crystal, symmetry, system, measured, method, remark, result
ZrPdSn, P63/mmc, "(10-10) face, 12.1 Å slab", -, r2SCAN+D3(BJ), -, density of states within about 0.2 eV of the Fermi energy 0.699 states/eV per atom
Sc2Co2Si, P-1, "neutral Co vacancy (V(Co)), 30-atom supercell", -, r²SCAN, -, density of states within about 0.4 eV of the Fermi energy 0.792 states/eV per atom
Ag3InTiSe4, P-43m, -, -, HSE, -, theoretical largest eigenvalue gap in the neighborhood of the Fermi level 2.169 eV; theoretical energy of the lowest unoccupied state relative to the highest occupied state 2.169 eV
NaOsO3, Pnma, "(1 0 0) face, 8.0 Å slab", -, vdW-DF-cx, -, density of states within about 0.4 eV of the Fermi energy 0.591 states/eV per atom
AgCu5, Amm2, "(110) surface, 6.7 Å film", -, HSE, -, theoretical energy gap 0.00 eV
LaRhSi, P213, -, "band gap = 0 eV (cubic, a metal, no gap)", HSE, -, theoretical energy gap 0.00 eV
Eu3B2O6, R-3c, "neutral O vacancy (V(O)), 44-atom supercell", -, GGA-PBEsol, -, "avg. 1NN radial relaxation around the defect (+ outward, − inward) -0.076 Å; largest host-atom relaxation distance 0.134 Å"
V4N, Pm-3m, -, -, r²SCAN, -, density of states within about 0.4 eV of the Fermi energy 1.086 states/eV per atom; C11 245.2 GPa; C12 240.2 GPa; C44 -44.34 GPa
ReTe2, -, "(001) film, about 13 Å thick, with S for the outermost Te", -, r2SCAN+rVV10, -, electron work function 5.06 eV
CdAl4As4S, Cm, -, -, PBEsol+D3(BJ), -, harmonic mean of the directional hole effective masses 0.267 mₑ
MnFe3Pt, Fmm2, -, -, MVS, "doubtful: the cells may differ in a second way, such as a distortion that only some of them made, so their differences needn't come from the stated change", density of states within about 0.4 eV of the Fermi energy 0.488 states/eV per atom; spin polarization ratio near the Fermi energy -46.21 %; maximum local spin moment 3.522 Bohr magnetons
SrTi2Nb2O6, P4/mmm, "neutral Nb vacancy, 33-atom cell, from the pure elements", -, r²SCAN, -, defect formation enthalpy ΔHf 2.04 eV
PdAg5, Cmmm, -, -, PET-OMat-S (machine-learned potential), -, enthalpy of formation -0.05 eV atom⁻¹
Sr4RhAg2, -, "(110) thin film, thickness: approx. 13 Å, indexing: ordered cell", -, OFR2, -, electron work function 2.61 eV
Y3AsS2, P-3m1, "(11-20) face, 9.8 Å slab", -, GGA-PBEsol, -, electron work function 3.01 eV
CaZrIr2, P4/mmm, -, -, PET-OMAD-S (machine-learned potential), -, frequency of the lowest Γ-point optical mode (negative values denote imaginary frequencies) 90.08 cm⁻¹